Simulation summary

r2SCAN gives weberite-type Na2Te2O7 (T = 300 K) a single-grain lattice thermal conductivity κl (a axis, 100 nm grain) of 2.3 W m-1 K-1, an intragrain lattice thermal conductivity along b for a grain size of 100 nm of 2.7 W m-1 K-1 and a phonon thermal conductivity in the c direction inside one 100 nm grain of 2.1 W m-1 K-1.

r2SCAN gives Mg2SnGeP4 (I-4) a Raman shift of the strongest line of 303 cm^-1, a strongest Raman peak area as % of total spectral area of 34, a differential Raman cross section per unit volume of the strongest line of 1500 ×10⁻⁹ per cm per sr, a total Raman efficiency S_tot of 4300 ×10⁻⁹ per cm per sr and an average electronic dielectric constant of 8.27.

r²SCAN and HSE06 gives monoclinic Ba3SrRu2O9 (C2/c) a frequency of the strongest IR mode of 639 cm^-1, a band strength A of the most intense IR absorption of 2212 km/mol, an infrared intensity sum of 12752 km/mol and a highest infrared-active longitudinal optical mode frequency of 765 cm^-1.

r2SCAN predicts that the S 2p core level of 3R beta-cuprous thiocyanate (R3m) (reference: 2H-TaS2, in space group 194) has a core-level-to-VBM binding energy difference of 164.08 eV, a shift in binding energy of 3.27 eV, an initial-state contribution to the core-level shift of 1.98 eV and a core-level shift due to final-state effects of 1.29 eV.

PBEsol with spin–orbit coupling gives La5AsTe4 (I4/mmm) a Tc assuming an effective Coulomb repulsion μ* of 0.10 of 0.00 K and a Tc assuming an effective Coulomb repulsion μ* of 0.16 of 0.00 K.

r²SCAN with spin–orbit coupling predicts that holes in NaSn(C2O4)F·H2O (P-1) has a S at carrier concentration 1e+18 cm⁻³ and T = 600 K of 696 μV/K, a S at carrier concentration 1e+19 cm⁻³ and T = 600 K of 498 μV/K, a S at carrier concentration 1e+20 cm⁻³ and T = 600 K of 301 μV/K and a S at carrier concentration 1e+21 cm⁻³ and T = 600 K of 110 μV/K.

r2SCAN predicts that orthorhombic Cd2OS (Cmc21) has an elastic stiffness constant C44 of 20.9 GPa, an elastic stiffness constant C55 of 19.7 GPa and an elastic stiffness constant C66 of 5.5 GPa.

HSE06 with spin–orbit coupling gives Zr3Ni3Sb4 (I-43d) an intrinsic S at 300 K of -344 μV/K, an intrinsic S at 600 K of -217 μV/K and an intrinsic S at 900 K of -159 μV/K.

r2SCAN gives tetragonal Ti3Si (P42/n) a heat of formation of -0.53 eV per atom.

r²SCAN with spin–orbit coupling predicts that ScCuSi (Pnma) (remark: The undoped crystal's own electrons and holes change the coefficient by 10 μV/K or more up to 10²¹ per cm³ at 300 K, up to 10²¹ at 600 K and up to 10²¹ at 900 K, and the second set's often at heavier doping and lower temperature too. Those values hang on the overlap, and on giving electrons and holes the same relaxation time. r2SCAN can close a real gap. HSE06 gives these bands no gap) has an intrinsic conductivity per unit relaxation time (σ/τ) at T = 300 K of 88 ×10¹⁸ per Ω m s, an intrinsic conductivity per unit relaxation time (σ/τ) at T = 600 K of 93 ×10¹⁸ per Ω m s and an intrinsic conductivity per unit relaxation time (σ/τ) at T = 900 K of 100 ×10¹⁸ per Ω m s.

r²SCAN+rVV10 predicts that orthorhombic Ba3Al2P4 (Pnma) has a relative change in cell parameter a (%) for a relative volume change of 1% of 0.35, a per cent change in b-axis length for a unit-cell volume change of 1 per cent of 0.37 and a relative change in cell parameter c (%) for a relative volume change of 1% of 0.28.

r2SCAN gives Ba4Nb2WO12 (R3m) a root mean square atomic displacement (O, ∥ c, 298 K) of 0.089 Å and an rms thermal displacement of O atoms normal to the c axis at 298 K of 0.094 Å.